Computed values

formula, space group, case, functional, V/N [Å3/atom]
CdTe5, Pmna, -, PBEsol, 30.7
Mg4CBr4, I4/mmm, at 3 GPa, PBE+D3, 19.0
CdHgSSe, P3m1, -, PBEsol, 26.9
ordered Ge0.5Si0.5N, R3m, -2% biaxial strain in the (0001) plane, PBE+D3(BJ), 12.6